DFT results

r2SCAN+rVV10 gives SiH3(NMe2) adsorbed on Si(100)-(2×1), with one F on each dimer atom (coverage 0.85 per nm², intact) (remark: at best metastable, as a reacted form is lower in r2SCAN+rVV10) a Bader charge on the adsorbate (net, positive for electron loss) of 0.10 e and a ΔE_vac on adsorption of -0.54 eV.